At the r²SCAN+rVV10 level, tetragonal thallium indium diselenide (remark: without LO-TO splitting) shows a highest-frequency Γ mode without LO–TO splitting of 235 1/cm.

At the DFT-r2SCAN level, CaCd2Cl6 (space group P-31m) (remark: without LO-TO splitting) shows a highest-frequency Γ mode without LO–TO splitting of 257 1/cm.